formula, space group, system, theory, remark, result
melt-quenched amorphous InGaZnO4 (quench rate 3 K/ps), -, "O atom (bonded to 2 In and 1 Ga; 2.53 Å from the defect) at interstitial H (charge -1; as a hydroxyl; nearest metals Ga at 2.3 Å, Ga at 2.5 Å, In at 2.7 Å, In at 2.9 Å and Ga at 2.9 Å)", LAK on r²SCAN geometries, "such values missed their lab check; a learned potential made the glass; it may ionize in a larger cell; metals trap two of the electrons, and in HSE06 such forms are almost never as stable as charge +1; includes a lasting rearrangement of the glass", electric quadrupole coupling constant C_Q of the O-17 nucleus 4.72 MHz
Al(CH3)3Cl adsorbed on the Cu(111) surface, -, -, rev-vdW-DF2, -, sum of net atomic Bader charges over the adsorbate -0.57 e; adsorption-induced work function change at a coverage of one adsorbate per 0.9 nm² 0.25 eV; maximum harmonic vibrational wavenumber of the adsorbate 3007 1/cm
AlN, -, "point defect Si_Al, energetically preferred configuration in each charge state", HSE06 hybrid DFT, not checked against measurements, (+/−) level relative to the valence band maximum 5.53 eV; pressure coefficient of the (+1/-1) transition level relative to the valence band maximum 21 meV/GPa; pressure coefficient of E_C − ε(+1/-1) 23 meV/GPa
SiC, "F-43m, no. 216", pure shear stress on the (111) plane in the [-1-12] direction, r2SCAN meta-GGA, -, true shear stress at a shear strain of 1.4% 2.37 GPa; true shear stress at a shear strain of 3.5% 6.15 GPa; true shear stress at a shear strain of 7% 12.9 GPa; true shear stress at a shear strain of 10.5% 20.1 GPa; true shear stress at a shear strain of 14% 27.5 GPa; true shear stress at a shear strain of 17.5% 35.0 GPa
the gas-phase dissociative ionization e⁻ + CF2BrI → CF2Br + I⁺ + 2 e⁻, -, -, ωB97M-V//ωB97X-D3(BJ), -, thermochemical threshold at 0 K 12.35 eV
bare Ru(0001), -, "reaction Hf(NMe2)4 → Hf(NMe2)3* + NMe2* (Hf(NMe2)4 = tetrakis(dimethylamido)hafnium) at a full inhibitor layer of butanal (bound by butanal → C4H7O* + ½ H2; 3.8 per nm²), 1.57 nm² cell, gas at 10 Pa", transition-state theory on rev-vdW-DF2//r²SCAN+rVV10, "not checked against measurements; the inhibitors move aside, over an unknown barrier; with estimated vibrations", "log10 k_fwd (k_fwd in s⁻¹, adsorbed reactant) at 250 °C -14.3"
gaseous Sc(Me-amd)Cp2, -, "Me-amd: N,N'-dimethylacetamidinate", PBE0-D3(BJ), -, "static dipole moment 2.48 D; E_HOMO -5.55 eV; theoretical HOMO/LUMO gap, ΔE(H-L) 4.82 eV; zero-point energy (ZPE) 786.0 kJ mol⁻¹; standard entropy S° at 298 K 583 J/(mol K)"
a free-standing (001) film of 6 cation layers cut from β (C2/m) Ga2O3, -, "indexed on a 12.2 × 3.0 × 5.8 Å cell, 2×1 cell, with 4 H2O taken up on each face per 37 Å² cell", r²SCAN+rVV10, not checked against measurements, "interlayer spacing between cation layers 1 and 2 (numbered from the surface, averaged over both faces) 2.719 Å; interlayer spacing between cation layers 2 and 3 (numbered from the surface, averaged over both faces) 2.931 Å; interlayer spacing between cation layers 3 and 4 (numbered from the surface, averaged over both faces) 2.711 Å"
the reaction Mo(CH2CHCH2)Cp(CO)2* → Mo(CH2CHCH)Cp(CO)2* + H* on Mo(110) precovered with 4.6 H per nm², -, 1.75 nm² cell, optB88-vdW//rev-vdW-DF2, the same calculation in rev-vdW-DF2 missed its lab check on clean surfaces' barriers; a bond is so stretched that an adsorbate may be little more than its pieces; an adsorbed state may be short-lived, transition-state energy relative to the adsorbed reactant 0.61 eV
single gas-phase pair of neutral Hf and Ta atoms, -, "lowest-energy state found, separate α and β spatial orbitals", scalar-relativistic LDA, unlike r2SCAN's, net number of unpaired electrons at 1.8 Å 3
amorphous oxide with a metal composition of In:Ga:Zn = 2:1:1, -, "O atom (bonded to 1 In and 3 Ga; 2.77 Å from the defect) at an O vacancy holding one H (charge +1; as H on metal; the missing O was bonded to 2 Ga and 1 Zn; nearest metals Ga at 1.9 Å, Zn at 1.9 Å, Ga at 2.4 Å, Ga at 2.4 Å and Ga at 3.4 Å)", LAK on r²SCAN geometries, such values missed their lab check; a learned potential made the glass, electric quadrupole coupling constant C_Q of the O-17 nucleus 1.98 MHz
gaseous SeBr3, -, name: selenium tribromide, ωB97M-V without VV10//ωB97X-D3(BJ), not checked against measurements, orientationally averaged static electronic polarizability 17.0 Å³
the gas-phase dissociative ionization e⁻ + AlMe2(OSiH3) → AlMe(OSiH3)⁺ + CH3 + 2 e⁻, -, -, B2GP-PLYP-D3(BJ)//ωB97X-D3(BJ), not checked against measurements, thermochemical threshold at 0 K 9.93 eV
gaseous TeCl3, -, name: tellurium trichloride, ωB97X-D3(BJ), -, "harmonic vibrational wavenumber (mode 1 of 6, in increasing order) 80 1/cm; harmonic vibrational wavenumber (mode 2 of 6, in increasing order) 111 1/cm; harmonic vibrational wavenumber (mode 3 of 6, in increasing order) 164 1/cm; harmonic vibrational wavenumber (mode 4 of 6, in increasing order) 319 1/cm; harmonic vibrational wavenumber (mode 5 of 6, in increasing order) 324 1/cm; harmonic vibrational wavenumber (mode 6 of 6, in increasing order) 412 1/cm"
amorphous In-Ga-Zn oxide (In:Ga:Zn = 1:3:2), -, "Ga atom (bonded to 5 O; 3.95 Å from the defect) at interstitial H (charge -1; as a hydroxyl; nearest metals Zn at 2.6 Å, Ga at 2.6 Å, Ga at 2.7 Å, In at 3.3 Å and In at 3.3 Å)", r2SCAN meta-GGA, "not checked against measurements; a learned potential made the glass; metals trap two of the electrons, and in HSE06 such forms are almost never as stable as charge +1; without the cell's charged background, about 0.2 eV higher per unit of positive charge; with the core hole its sign may differ", "Ga 1s binding energy shift without final-state effects, relative to the Ga average in the defect-free film -0.05 eV; initial-state chemical shift of the Ga 1s XPS binding energy from the same atom's defect-free value 0.20 eV"
amorphous Al2O3 with 7.2 F per nm², -, "reacted AlMe3 (split into C2H6Al (on F) and CH3 (on Al)), coverage 0.90 per nm²", r²SCAN on r²SCAN+rVV10 geometries, "one small patch, and a learned potential made the glass; the surface is metastable, as it has a lower form; other products may be lower", ΔVL on adsorption with respect to the adsorbate-free substrate -0.95 eV